reaction Ru(CH3)Cp(CO)2* → RuCp(CO)2* + CH3* on Ru(0001) precovered with 1.9 (Cp) per nm², slab area 1.59 × 10⁻¹⁴ cm² per cell | harmonic transition-state theory on RPBE//rev-vdW-DF2 (remark: may be too fast, as any rise to the separated fragments isn't counted) | log10 of the unblocked reaction probability per gas-surface encounter at 300 °C (no blocking by the layer): -12.8
reaction MoH2(EtCp)2* → MoH2(EtCp)* + (EtCp)* on Mo(110) precovered with 9.1 H per nm², slab area 1.75 × 10⁻¹⁴ cm² per cell | harmonic transition-state theory on optB88-vdW//rev-vdW-DF2 (remark: the same calculation in rev-vdW-DF2 missed its lab check on clean surfaces' barriers; only an estimate, as no saddle converged; may be too fast, as any rise to the separated fragments isn't counted) | log10 of the unblocked reaction probability per gas-surface encounter at 300 °C (no blocking by the layer): 0.0
reaction Rh(acac)(cod)* → Rh(cod)* + acac* on Rh(211) precovered with 7.9 NH per nm², 1.78 nm² cell, acac: acetylacetonate, cod: 1,5-cyclooctadiene | harmonic transition-state theory on RPBE//rev-vdW-DF2 (remark: any barrier to entering the layer is left out; may be too fast, as any rise to the separated fragments isn't counted) | log10 of the unblocked reaction probability per gas-surface encounter at 300 °C (no blocking by the layer): -21.5
reaction Ir(EtCp)(chd)* → Ir(chd)* + (EtCp)* on Ir(211) precovered with 5.5 H per nm², 1.82 nm² cell, chd: 1,3-cyclohexadiene | harmonic transition-state theory on r2SCAN+rVV10//rev-vdW-DF2 (remark: the same calculation in rev-vdW-DF2 missed its lab check on clean surfaces' barriers; may be too fast, as any rise to the separated fragments isn't counted) | log10 of the unblocked reaction probability per gas-surface encounter at 300 °C (no blocking by the layer): 0.0